With DFT (r2SCAN), we obtain for As on the Hf site in monoclinic HfO2 (μ_tot(q = -3) = 0 μB, μ_tot(q = -4) = 1 μB) (remark: one charge is never the lowest (negative U); the same atoms are lower as another defect; a lower electronic state was found; it has rearranged away from the named sites; one vibration describes it poorly; one charge would lose its carrier to a band; such barriers missed their lab check, and real ones can be far lower) a classical capture barrier from the configuration-coordinate curves (electron capture at charge -3) of 1.78 eV.
With r2SCAN+rVV10, we obtain for one CO2 molecule in amorphous SiBCN with 8% H (modelled as Si28B24N54C8H10) (at one cell's lowest site, centred 2.78 Å from the nearest atom of the undisturbed glass, closest contact O to H 2.20 Å, at rest) (remark: the glass is a bond-switching model; for the intact gas, which may also react with the glass) a Bader charge of the molecule of -0.07 e, a longest bond length in the molecule of 1.171 Å, a largest displacement of an atom of the glass of 0.18 Å and a strain energy of the glass of 0.01 eV.
With DFT (r2SCAN), we obtain for an O atom (bonded to 1 In and 2 Ga; 2.91 Å from the defect) at interstitial H (charge +1; as a hydroxyl; nearest metals Ga at 2.5 Å, In at 2.7 Å, Ga at 2.8 Å, In at 3.1 Å and Ga at 3.2 Å) in amorphous In-Ga-Zn oxide (In:Ga:Zn = 1:4:1) (remark: such values missed their lab check; a learned potential made the glass) a quadrupole coupling C_Q of ¹⁷O of 3.81 MHz and a field-gradient asymmetry η of 0.10.
With PBE0-D3(BJ)/SMD//B3LYP-D4, we obtain for the aqueous cleavage of the Si-O bond of Si(OSiH3)3-OH (a cluster model of SiO2) by H2F3⁻ (3 further explicit waters, etchant at 1 mol/L, an alternative to the lowest path found, associative path) (remark: this method missed its lab check) a Gibbs energy barrier at 25 °C (largest rise from the reactants or any minimum reached first) of 59.1 kJ/mol.
Calculations on tricarbonyl(trimethylenemethane)ruthenium adsorbed on bare cobalt(0001) (A = 0.84 nm² per cell) with rev-vdW-DF2//r2SCAN+rVV10 (remark: this method missed its lab check on desorption; the adsorbed molecule has a nearly broken bond) yield a molecular adsorption energy (negative if bound) of -2.67 eV.
Calculations on As on the Al site in α-Al2O3 [R-3c, No. 167] (energetically preferred configuration in each charge state) with hybrid DFT (HSE06) (remark: not checked against measurements) yield a relaxation volume (charge -1, Fermi level at the valence band top) of 12.8 Å³ and a relaxation volume (charge -1, Fermi level at the conduction band bottom) of 4.5 Å³.
With rev-vdW-DF2, we obtain for SiF3CH3* → SiF2CH3* + F* on the Si-terminated Mo3Si(110) surface a Si-F distance in the transition state (breaking bond) of 1.76 Å, a magnitude of the transition state's imaginary frequency (rigid slab) of 91 cm-1, a net Bader charge on the adsorbate in the transition state of -0.32 e and a zero-point correction to the forward barrier of -0.03 eV.
Calculations on a 6-layer stack of BN in Ab Bc Ab Bc Ab Bc stacking (sites lettered from the bottom, anions in capitals) with rev-vdW-DF2 with spin-orbit coupling (remark: not checked against measurements) yield a share of the valence band maximum on layer 6 from the bottom of 0.00 %, a conduction band minimum relative to the vacuum above (at M) of -1.615 eV, a share of the conduction band minimum on layer 1 from the bottom of 2 %, a share of the conduction band minimum on layer 2 from the bottom of 20 %, a share of the conduction band minimum on layer 3 from the bottom of 23 % and a share of the conduction band minimum on layer 4 from the bottom of 39 %.
With PBEsol on r2SCAN geometries, we obtain for interstitial O (1.5 Å into the amorphous HfO2 from the electrode's outer plane; nearest its centre are O at 0.0 Å, Ti at 1.9 Å and Ti at 1.9 Å) in a stack of TiN(001)/a-HfO2/TiN(001) stack with 5.2 extra O atoms per nm² (remark: atoms' shifts narrowly missed their lab check; one small model of the interface; the stack has a lower, rebuilt form; includes a wider rearrangement of the stack; atoms move off their sites) an initial-state N 1s binding-energy shift caused by the defect (one atom 3.3 Å from the defect's centre) of -0.05 eV, an initial-state Ti 2p binding-energy shift caused by the defect (one atom 3.5 Å from the defect's centre) of 0.08 eV, an initial-state O 1s binding-energy shift caused by the defect (one atom 3.7 Å from the defect's centre) of 0.28 eV and an initial-state N 1s binding-energy shift caused by the defect (one atom 3.7 Å from the defect's centre) of -0.09 eV.
With rev-vdW-DF2, we obtain for the reaction CH3CHCH2* → CH2CHCH2* + H* on Co/Si-terminated CoSi(100) precovered with 15.4 Si per nm² (1.17 nm² cell) (remark: the barrier may be too high, as the path starts above the reactants' lowest state; the surface itself rearranges; the layer rearranges into a higher form than its reference, and a lower one may exist) a C-H distance in the transition state (breaking bond) of 1.37 Å, a magnitude of the transition state's imaginary frequency (rigid slab) of 816 cm-1, a net Bader charge on the adsorbate in the transition state of -0.56 e and a zero-point correction to the forward barrier of -0.18 eV.
Calculations on Cl-for-Si substitution at the CSL interface of tetragonal MoSi2(110) and TiN(111) (N-terminated) (A = 0.71 nm² per solute, coincidence lattice of 4:9 surface meshes, azimuthal rotation 0.1°, TiN strained by 0.9% and 0.6%) with DFT (r2SCAN) (remark: this method missed its lab check; an idealized interface, with no sites tried inside the TiN; the fracture surfaces are metastable) yield a Rice-Wang change in the work of separation per solute atom (negative if embrittling) (solute on the MoSi2 fracture surface) of -3.24 eV and a change in the work of separation per area (solute on the MoSi2 fracture surface) of -0.73 J/m².
With LAK on r2SCAN geometries, we obtain for an O atom (neighbours Ga at 1.88 Å (which has 4 O), Zn at 1.91 Å (3 O), Zn at 1.99 Å (5 O); 3.06 Å from the defect) at an O vacancy (charge +1; the missing O was bonded to 1 In, 1 Ga and 1 Zn; nearest metals In at 1.9 Å, Zn at 2.0 Å, Ga at 2.6 Å, Ga at 3.7 Å and Ga at 3.9 Å) in amorphous InGaZnO_x (In/Ga/Zn molar ratio 1/2/1) (remark: not checked against measurements; a learned potential made the glass; this form is never the stable one in HSE06) an isotropic ¹⁷O hyperfine coupling of -71.0 MHz, a principal ¹⁷O hyperfine value (smallest in size) of -52.0 MHz, a principal ¹⁷O hyperfine value (middle in size) of -52.0 MHz and a principal ¹⁷O hyperfine value (largest in size) of -109 MHz.
Calculations on gaseous SeI3⁺ (singlet, cation of: selenium triiodide) with ωB97X-D3(BJ) yield a zero-point energy of 0.065 eV.
With rev-vdW-DF2, we obtain for MoOI on Mo(110) (remark: this method missed its lab check on binding energies) a harmonic free energy of adsorption at 10 Pa (200 °C) of -5.06 eV, a harmonic free energy of adsorption at 10 Pa (300 °C) of -4.76 eV and a harmonic free energy of adsorption at 10 Pa (400 °C) of -4.46 eV.
With rev-vdW-DF2, we obtain for SiH2Cl2* → SiHCl2* + H* on the Si-terminated CoSi2(111) surface (remark: the saddle is mainly another motion than the bond's breaking) a Si-H distance in the transition state (breaking bond) of 1.52 Å, a magnitude of the transition state's imaginary frequency (rigid slab) of 45 cm-1, a net Bader charge on the adsorbate in the transition state of -0.02 e and a zero-point correction to the forward barrier of -0.04 eV.
With HSE06-D3(BJ)//r2SCAN+rVV10, we obtain for the reaction [C6H6N]* + MoCl5 → Cl* + [C6H6N]MoCl4 at a full inhibitor layer of aniline (bound by aniline + OH* → C6H6N* + H2O; 4.2 per nm²), less one molecule per cell, on Cu2O(100) with 5.6 bridging OH per nm² (a model of copper's native oxide) (1.43 nm² cell) (remark: not checked against measurements) a reaction energy (from the separated reactants to the separated products) of -0.42 eV.
With RPBE//rev-vdW-DF2, we obtain for the decomposition of surface-bound CH3NHCHC to surface-bound CH2NHCHC and hydrogen adatom on Ni(111) an activation barrier from the adsorbed reactant of 0.82 eV.
With DFT (r2SCAN), we obtain for an O atom (bonded to 1 Ga and 3 Zn; 3.76 Å from the defect) at interstitial H (charge +1; as a hydroxyl; nearest metals Ga at 2.2 Å, Ga at 2.3 Å, Ga at 2.6 Å, Ga at 2.8 Å and Ga at 3.4 Å) in amorphous oxide of Ga and Zn in the atomic ratio 2:1 (remark: such values missed their lab check; a learned potential made the glass) a quadrupole coupling C_Q of ¹⁷O of 3.90 MHz and a field-gradient asymmetry η of 0.25.
Calculations on S on Si's site next to Sn on Si's site in diamond cubic Si [Fd-3m] (net spin 0 μB at charge +2 and 1 μB at charge +1) with HISS (remark: this method missed its lab check) yield a transition level above valence band (+2/+1) of 0.87 eV and a transition level below conduction band (+2/+1) of 0.54 eV.
With HSE06 on r2SCAN geometries, we obtain for an In atom (bonded to 5 O; 3.36 Å from the defect) at interstitial H (charge +1; as a hydroxyl; nearest metals Ga at 2.3 Å, Zn at 2.5 Å, Zn at 2.5 Å, In at 2.6 Å and Zn at 2.7 Å) in amorphous InGaZnO4 (remark: such values missed their lab check, which had only other elements; a learned potential made the glass) a quadrupole coupling C_Q of ¹¹⁵In of 244 MHz.
Calculations on an O atom (bonded to 1 In, 1 Ga and 1 Zn; 3.71 Å from the defect) at interstitial H (charge +1; as a hydroxyl; nearest metals Ga at 2.5 Å, In at 2.6 Å, Zn at 2.7 Å, Ga at 2.9 Å and Ga at 3.3 Å) in amorphous InGaZnO_x (In/Ga/Zn molar ratio 1/3/2) with LAK on r2SCAN geometries (remark: such values missed their lab check; a learned potential made the glass) yield a quadrupole coupling C_Q of ¹⁷O of 4.18 MHz.
Calculations on an isolated Ag⁰–Au⁰ atom pair (different orbitals for different spins, lowest state found) with scalar-relativistic r2SCAN yield an expectation value of S² (0.4 Å apart) of 2.01, an expectation value of S² (0.45 Å apart) of 2.04, an expectation value of S² (0.5 Å apart) of 2.01, an expectation value of S² (0.6 Å apart) of 0.00, an expectation value of S² (0.7 Å apart) of 0.00 and an expectation value of S² (0.8 Å apart) of 0.00.
Calculations on B on Si's site next to Mg on Si's site in α-quartz SiO2 [P3221] (charge -2, spin 1/2, about C1 symmetry, nucleus: Mg with 4 O at 1.87 to 2.00 Å, part of the defect, 2.0 Å from the atom with the most spin) with hybrid DFT (HSE06) (remark: the isotropic part lacks core polarization) yield a principal ²⁵Mg hyperfine value (smallest in size) of 2.35 MHz, a principal ²⁵Mg hyperfine value (middle in size) of 3.07 MHz and a principal ²⁵Mg hyperfine value (largest in size) of 3.21 MHz.
With r2SCAN+rVV10 with PBEsol's Born charges and ε∞, we obtain for Zr-substituted perovskite SrTiO3 (1 Zr on Ti sites per 4 formula units) ((111) film at 0% biaxial strain, space group P1, pseudocubic axes a ≤ b ≤ c, single domain at 0 K and fixed strain) (remark: this method missed its lab check; for one orientation of the dopants; seems to include a switch that may be irreversible; the cell is polar, so this may be a frozen ferroelectric's response; r2SCAN+rVV10 missed a lab check of how strain shifts anatase's soft mode; omits the quantum motion that keeps real SrTiO3 non-polar) a polarization induced by 1 MV/cm (normal to the film, in the softer sense) of 22.59 μC/cm² and an energy density stored at 1 MV/cm (normal to the film, in the softer sense) of 5.03 J/cm³.